We ran TASK on In2Al8As5Sb5 [P1, #1] and found that its theoretical widest gap in the density of states around EF is 1.509 eV and its theoretical energy of the lowest unoccupied state relative to the highest occupied state is 1.509 eV.

When ScNiSn [P-62m, #189] is calculated with PBEsol, the average DOS within approximately ±0.2 eV of the Fermi level is 0.351 states/eV per atom.

We ran HSE06 on a neutral Zn vacancy (4-fold site) in MgZn3Si2O8 [Imm2] (28-atom cell) and found that its theoretical widest gap in the density of states around EF is 3.282 eV, its theoretical energy of the lowest unoccupied state relative to the highest occupied state is 0.174 eV, its net spin magnetisation per cell is 2 μB and its largest atomic spin magnetic moment is 0.369 μB.

When a neutral W interstitial in NbWIrO9 [P3] (36-atom cell) is calculated with r2SCAN+SOC, the average DOS within approximately ±0.4 eV of the Fermi level is 0.321 states/eV per atom.